Computed values

We ran transition-state theory on rev-vdW-DF2//r2SCAN+rVV10 (no better than guessing on published processes) on the initial uptake of SnCl4 with no inhibitor on Ge(100)-(2×1), with one H on each dimer atom versus amorphous SiO2 with 4.1 OH per nm² (precursor at 10 Pa) (remark: this method missed its lab check on sticking probabilities; first steps on ideal surfaces, not a film's selectivity; one patch of a glass that a learned potential made; the slab has a lower form; this approach missed its lab check on selectivity; uptake on H-terminated Ge is rough; uptake on SiO2 may be too low) and found that its log10 of the uptake rate on H-terminated Ge over that on SiO2 (550 °C) is -1.8.